AgCs2AlF6 (Fm-3m): calculated and measured properties

### Lattice constant a
| source | value | notes |
|---|---|---|
| expt. | 8.729 Å | cubic elpasolite, high-pressure form |
| HSE | 8.777 Å | calculated |
| GGA-PBEsol | 8.645 Å | calculated |